First-principles data

* FeCl$_{2}$(10$\bar{1}$4) surface, reaction Fe* + 2 Cl* + Hacac(g) → Fe vacancy + FeCl(acac)(g) + HCl(g) at a top Fe atom (originally bonded to 5 Cl), 1.50 nm² cell: RPBE//r²SCAN+rVV10 (remark: r2SCAN+rVV10 missed its lab check on which materials etch; includes a rearrangement of the surface; its electronic state is in doubt; the vacancy's form may be peculiar to r2SCAN+rVV10) overall energy of reaction per atom etched 0.08 eV
* CuCl$_{2}$(001) surface, reaction Cu* + 2 Cl* + THF(g) → Cu vacancy + CuCl2(THF)(g) at a top Cu atom (originally bonded to 4 Cl), 1.67 nm² cell: rev-vdW-DF2//r²SCAN+rVV10 (remark: not checked against measurements; a lower magnetic state may exist; its electronic state is in doubt) overall energy of reaction per atom etched 2.11 eV
* LaF$_{3}$(0001) surface, reaction La* + 3 F* + CH4(g) → La vacancy + LaF2(CH3)(g) + HF(g) at a top La atom (originally bonded to 9 F), 1.33 nm² cell: HSE06-D3(BJ)//r²SCAN+rVV10 (remark: r2SCAN+rVV10 missed its lab check on which materials etch) overall energy of reaction per atom etched 8.62 eV
* InF3(01-12), reaction In* + 3 F* + C2H6(g) → In vacancy + InF2(C2H5)(g) + HF(g) at a top In atom (originally bonded to 6 F), 1.17 nm² cell: ωB97M-V//r²SCAN+rVV10 (remark: r2SCAN+rVV10 missed its lab check on which materials etch) overall energy of reaction per atom etched 5.29 eV
* HfF4(100), reaction Hf* + 4 F* + HBr(g) → Hf vacancy + HfF3Br(g) + HF(g) at a top Hf atom (originally bonded to 6 F), 1.52 nm² cell: r²SCAN+rVV10 (remark: this method missed its lab check on which materials etch) overall energy of reaction per atom etched 3.82 eV
* MgF$_{2}$(110) surface, reaction Mg* + 2 F* + HBr(g) → Mg vacancy + MgFBr(g) + HF(g) at a top Mg atom (originally bonded to 5 F), 1.58 nm² cell: HSE06-D3(BJ)//r²SCAN+rVV10 (remark: r2SCAN+rVV10 missed its lab check on which materials etch) overall energy of reaction per atom etched 5.57 eV
* δ-ZnCl2(100), reaction Zn* + 2 Cl* + 2 Hacac(g) → Zn vacancy + Zn(acac)2(g) + 2 HCl(g) at a top Zn atom (originally bonded to 4 Cl), 1.82 nm² cell: HSE06-D3(BJ)//r²SCAN+rVV10 (remark: r2SCAN+rVV10 missed its lab check on which materials etch) overall energy of reaction per atom etched 2.97 eV
* fluorinated hexagonal wurtzite (P6_3mc) ZnO(10$\bar{1}$0) with 11.9 F/nm², reaction Zn* + 2 F* + 2 HNMe2(g) → Zn vacancy + Zn(NMe2)2(g) + 2 HF(g) at a top Zn atom (originally bonded to 4 F and 1 O), 1.34 nm² cell: RPBE//r²SCAN+rVV10 (remark: r2SCAN+rVV10 missed its lab check on which materials etch; the last uptake includes an O atom's return to its site; the surface is metastable, as it has a lower form) overall energy of reaction per atom etched 2.77 eV